{"formula": "clean tungsten (110) surface", "case": "reaction Hf(NMe2)4 → Hf(NMe2)3* + NMe2* (Hf(NMe2)4 = tetrakis(dimethylamido)hafnium) at a full inhibitor layer of (3-aminopropyl)triethoxysilane (bound by APTES → SiC7H18NO2* + C2H5O*; 1.3 per nm²), 1.48 nm² cell", "xc": "rev-vdW-DF2//r²SCAN+rVV10", "remark": "not checked against measurements; an unconfirmed saddle; its electronic state is in doubt; the reference layer relaxed to a lower form", "activation barrier (from the adsorbed state) [eV]": 2.94}
{"formula": "clean ruthenium (0001) surface", "case": "reaction NiCp2 → Ni(C5H5)* + C5H5* (NiCp2 = bis(cyclopentadienyl)nickel) at a full inhibitor layer of aniline (bound by aniline → C6H6N* + ½ H2; 1.9 per nm²), less one molecule per cell,, 1.57 nm² cell, gas at 10 Pa", "xc": "transition-state theory on optB88-vdW//r²SCAN+rVV10", "remark": "not checked against measurements; a higher saddle may lie on the way; from a constrained structure, not a true saddle; with estimated vibrations", "log10 of the net rate per site in s⁻¹, ignoring competing reactions (150 °C)": 4.3, "log10 of the net rate per site in s⁻¹, ignoring competing reactions (250 °C)": 4.2, "log10 of the net rate per site in s⁻¹, ignoring competing reactions (350 °C)": 4.2}
{"formula": "amorphous HfO2 with 6.7 OH per nm²", "case": "Hf(NO3)4 adsorbed on a full inhibitor layer of butanethiol (bound by BuSH + OH* → C4H9S* + H2O; 3.3 per nm²), less one molecule per cell,, 1.19 nm² cell", "xc": "rev-vdW-DF2//r²SCAN+rVV10", "remark": "not checked against measurements; one patch of a glass that a learned potential made", "molecular adsorption energy (negative if bound) [eV]": -1.44}
{"formula": "amorphous Si3N4 with 4.3 NH2 and 4.3 NH per nm², carrying the product of Ru(PhEt)(Et-chd) → Ru(PhEt)* + Et-chd", "case": "reaction Ru(PhEt)* + H2 → RuH(PhEt·H)*, 1.16 nm² cell, gas at 10 Pa", "xc": "transition-state theory on rev-vdW-DF2//r²SCAN+rVV10", "remark": "not checked against measurements; a lower path may exist; a spin crossing wasn't calculated; includes a rearrangement of the surface; its edge-sharing tetrahedra may be unusually reactive; its electronic state is in doubt; one patch of a glass that a learned potential made; the precursor's own reaction is doubtful; the reference surface relaxed to a lower form; the slab has a lower form; the surface rearranged as it relaxed", "log10 of the rate constant of the reaction from the adsorbed state in s⁻¹ (250 °C)": 8.9}
{"formula": "bare cubic TaN(100), distorted", "case": "reaction Hf(NMe2)4 → Hf(NMe2)3* + NMe2* (Hf(NMe2)4 = tetrakis(dimethylamido)hafnium) at a full inhibitor layer of ethanol (bound by EtOH → C2H5O* + ½ H2; 7.8 per nm²), less one molecule per cell,, 1.54 nm² cell, gas at 10 Pa", "xc": "transition-state theory on rev-vdW-DF2//r²SCAN+rVV10", "remark": "not checked against measurements; a structure isn't fully relaxed; from a constrained structure, not a true saddle; its electronic state is in doubt; the ideal slab's distortion is peculiar to this cell; the inhibitors move aside, over an unknown barrier; with estimated vibrations", "log10 of the rate constant of the reaction from the adsorbed state in s⁻¹ (250 °C)": -31.6}
{"formula": "Si0.5Ge0.5(100) carrying OH on the Si and H on the Ge of each dimer, alternately on either side of the row", "case": "reaction Ge-H* + MoOCl4 → Ge-MoOCl3* + HCl, 1.22 nm² cell, gas at 10 Pa", "xc": "transition-state theory on optB88-vdW//r²SCAN+rVV10", "remark": "r2SCAN+rVV10 missed its lab check on sticking probabilities; an electron probably moves on adsorption; one random arrangement of the alloy; with estimated vibrations", "log10 of the net rate per site in s⁻¹, ignoring competing reactions (150 °C)": 1.6, "log10 of the net rate per site in s⁻¹, ignoring competing reactions (250 °C)": 3.6, "log10 of the net rate per site in s⁻¹, ignoring competing reactions (350 °C)": 4.1, "log10 of the net rate per site in s⁻¹, ignoring competing reactions (450 °C)": 4.1}
{"formula": "clean copper (111) surface", "case": "reaction Ru(tmm)(CO)3 → Ru(tmm)(CO)2* + CO* (Ru(tmm)(CO)3 = tricarbonyl(trimethylenemethane)ruthenium) at a full inhibitor layer of butyl(dimethylamino)dimethylsilane (bound by SiMe2(nBu)(NMe2) → SiC8H20N* + ½ H2; 1.3 per nm²), 1.48 nm² cell", "xc": "optB88-vdW//r²SCAN+rVV10", "remark": "not checked against measurements; the inhibitors move aside, over an unknown barrier", "reaction energy (from the separated reactants to the adsorbed products) [eV]": -0.64}
{"formula": "Cu2O(100) with 5.6 bridging OH per nm² (a model of copper's native oxide), carrying the product of O-H* + CoCp2 → O-Co(C5H5)* + CpH", "case": "reaction Co(C5H5)* + H2 → CoH* + CpH, 1.43 nm² cell", "xc": "r²SCAN+rVV10", "remark": "not checked against measurements; a spin crossing wasn't calculated; the precursor's own reaction is doubtful", "transition-state energy (relative to the separated reactants) [eV]": 0.60}
{"formula": "clean platinum (111) surface", "case": "reaction Ru(EtCp)(NC4H4) → C11H12NRu* + H* (by C-H scission; Ru(EtCp)(NC4H4) = (ethylcyclopentadienyl)(pyrrolyl)ruthenium), 1.07 nm² cell", "xc": "r²SCAN+rVV10", "remark": "its electronic state is in doubt", "Bader charge of the reacting C atom at the transition state [e]": 0.22, "Bader charge of the reacting H atom at the transition state [e]": 0.09}
{"formula": "bare C54 TiSi2(001) surface", "case": "H2O adsorbed on a full inhibitor layer of ethanol (bound by EtOH → C2H5O* + H*; 5.1 per nm²), 1.57 nm² cell", "xc": "rev-vdW-DF2//r²SCAN+rVV10", "remark": "r2SCAN+rVV10 missed its lab check on layers' densities and losses; the reference surface relaxed to a lower form; the slab has a lower form", "molecular adsorption energy (negative if bound) [eV]": -0.38}
{"formula": "a-SiO2 with a surface OH coverage of 4.1 per nm²", "case": "reaction O-H* + Y(MeCp)3 → O-Y(MeCp)2* + MeCpH (Y(MeCp)3 = tris(methylcyclopentadienyl)yttrium), 1.45 nm² cell", "xc": "r²SCAN+rVV10", "remark": "one patch of a glass that a learned potential made; the slab has a lower form", "length of the new Y-O bond in the product [Å]": 2.10}
{"formula": "(0001) surface of wurtzite CoO bearing 5.7 bridging OH groups per square nanometre, representing cobalt native oxide", "case": "reaction MoO2Cl2 → MoO2Cl* + Cl* at a full inhibitor layer of 3-hexyne (bound by hexyne + H* → C6H11*; 2.8 per nm²), less one molecule per cell,, 1.40 nm² cell", "xc": "HSE06-D3(BJ)//r²SCAN+rVV10", "remark": "not checked against measurements; a lower path may exist; a surface atom is drawn up, over an unknown barrier; the reference layer relaxed to a lower form; the top may be a constrained point on the way into the layer", "transition-state energy (relative to the separated reactants) [eV]": -0.33, "shift of the transition-state energy by the inhibitor (inhibited less uninhibited surface, each at its best site) [eV]": 2.23}
{"formula": "amorphous Al2O3 with 7.2 OH per nm², carrying the product of O-H* + Ru(acac)2(CO)2 → O-Ru(acac)(CO)2* + Hacac", "case": "H2 adsorbed, 2.22 nm² cell", "xc": "transition-state theory on rev-vdW-DF2//r²SCAN+rVV10", "remark": "not checked against measurements; one patch of a glass that a learned potential made; the slab has a lower form", "Arrhenius activation energy of molecular desorption (250 °C) [eV]": 0.53, "log10 of the rate constant of molecular desorption in s⁻¹ (150 °C)": 9.1, "log10 of the rate constant of molecular desorption in s⁻¹ (250 °C)": 10.3, "log10 of the rate constant of molecular desorption in s⁻¹ (350 °C)": 11.1, "log10 of the rate constant of molecular desorption in s⁻¹ (450 °C)": 11.7}
{"formula": "AlN(0001), with NH2 on three in four of the top Al atoms and NH3 on the rest, carrying the product of Mo(C6H6)2 → Mo(C6H6)* + C6H6", "case": "reaction Mo(C6H6)* + H2 → Mo(H2)* + C6H6 (with the co-reactant's H-H bond parted), 1.00 nm² cell, gas at 10 Pa", "xc": "transition-state theory on HSE06-D3(BJ)//r²SCAN+rVV10", "remark": "not checked against measurements; a lower path may exist; from a constrained structure, not a true saddle; its electronic state is in doubt; the polar slab has an unscreened field; the precursor's own reaction is doubtful; with estimated vibrations", "Arrhenius activation energy of the reaction from the adsorbed state (250 °C) [eV]": 0.99, "log10 of the rate constant of the reaction from the adsorbed state in s⁻¹ (250 °C)": 0.4, "log10 of the reaction probability per collision (250 °C)": -11.3}
{"formula": "amorphous WO3 with 4.1 OH per nm² (a model of tungsten's native oxide)", "case": "reaction Ru(tmm)(CO)3 → Ru(tmm)(CO)2* + CO (Ru(tmm)(CO)3 = tricarbonyl(trimethylenemethane)ruthenium) at a full inhibitor layer of 3-hexyne (bound by hexyne + H* → C6H11*; 2.7 per nm²), 1.46 nm² cell, gas at 10 Pa", "xc": "transition-state theory on r²SCAN+rVV10", "remark": "not checked against measurements; from a constrained structure, not a true saddle; one patch of a glass that a learned potential made; with estimated vibrations", "log10 of the net rate per site in s⁻¹, ignoring competing reactions (150 °C)": -19.2, "log10 of the net rate per site in s⁻¹, ignoring competing reactions (250 °C)": -15.6, "log10 of the net rate per site in s⁻¹, ignoring competing reactions (350 °C)": -13.2}
{"formula": "bare TiN(100) slab", "case": "RuO4 adsorbed on a full inhibitor layer of hexafluoroacetylacetone (enol) (bound by Hhfac → C5HO2F6* + ½ H2; 2.8 per nm²), less one molecule per cell,, 1.78 nm² cell", "xc": "optB88-vdW//r²SCAN+rVV10", "remark": "not checked against measurements; its electronic state is in doubt", "molecular adsorption energy (negative if bound) [eV]": -6.69}
{"formula": "bare NiAl(110) slab", "case": "reaction HfCp(NMe2)3 → Hf(C5H5)(NMe2)2* + NMe2* (HfCp(NMe2)3 = (cyclopentadienyl)tris(dimethylamido)hafnium), 0.92 nm² cell", "xc": "r²SCAN+rVV10", "remark": "not checked against measurements", "reaction energy (from the separated reactants to the adsorbed products) [eV]": -1.18}
{"formula": "hydroxylated monoclinic ZrO2(-111), with 4.5 bridging OH per nm²", "case": "reaction Ru(acac)2(CO)2 → Ru(acac)(CO)2* + acac* (Ru(acac)2(CO)2 = bis(acetylacetonato)dicarbonylruthenium), 1.33 nm² cell, gas at 10 Pa", "xc": "transition-state theory on optB88-vdW//r²SCAN+rVV10", "remark": "r2SCAN+rVV10 missed its lab check on sticking probabilities; a higher saddle may lie on the way", "log10 of the reverse rate constant in s⁻¹ (250 °C)": 0.4}
{"formula": "amorphous MoO3 with 4.1 OH per nm² (a model of molybdenum's native oxide), carrying the product of Mo(MeCp)(CO)2(NO) → Mo(MeCp)(CO)(NO)* + CO", "case": "reaction Mo(MeCp)(CO)(NO)* + H2 → MoH(MeCp)(CO)(NO)* + H* (with that H on an atom that held the fragment, with further changes of bonds), 1.46 nm² cell, gas at 10 Pa", "xc": "transition-state theory on HSE06-D3(BJ)//r²SCAN+rVV10", "remark": "not checked against measurements; a spin crossing wasn't calculated; its electronic state is in doubt; one patch of a glass that a learned potential made; the precursor's own reaction is doubtful", "Arrhenius activation energy of the reaction from the adsorbed state (250 °C) [eV]": 1.01, "log10 of the rate constant of the reaction from the adsorbed state in s⁻¹ (250 °C)": 1.2, "log10 of the forward rate per site in s⁻¹, ignoring the reverse reaction (250 °C)": -6.5}
{"formula": "disordered RuO2 layer on Ru(0001), with 3.8 OH per nm² (a model of ruthenium's native oxide), carrying the product of O-H* + MoO2Br2 → O-MoO2Br* + HBr", "case": "reaction MoO2Br* + H2 → MoHO2* + HBr, 1.57 nm² cell, gas at 10 Pa", "xc": "transition-state theory on r²SCAN+rVV10", "remark": "not checked against measurements; one patch of a glass that a learned potential made", "log10 of the net rate per site in s⁻¹, ignoring competing reactions (150 °C)": -13.7, "log10 of the net rate per site in s⁻¹, ignoring competing reactions (250 °C)": -10.7, "log10 of the net rate per site in s⁻¹, ignoring competing reactions (350 °C)": -8.6, "log10 of the net rate per site in s⁻¹, ignoring competing reactions (450 °C)": -7.1}
{"formula": "clean molybdenum (110) surface", "case": "reaction Si(OH)(OtBu)3 → Si(OtBu)3* + OH* (Si(OH)(OtBu)3 = tris(tert-butoxy)(hydroxy)silane) at a full inhibitor layer of aniline (bound by aniline → C6H6N* + ½ H2; 2.6 per nm²), 1.54 nm² cell, gas at 10 Pa", "xc": "transition-state theory on r²SCAN+rVV10", "remark": "not checked against measurements; a product has no bond to the surface, and might desorb; an unconfirmed saddle; other bonds change too; the inhibitors move aside, over an unknown barrier; with estimated vibrations", "log10 of the net rate per site in s⁻¹, ignoring competing reactions (150 °C)": -30.5, "log10 of the net rate per site in s⁻¹, ignoring competing reactions (250 °C)": -25.4, "log10 of the net rate per site in s⁻¹, ignoring competing reactions (350 °C)": -21.9}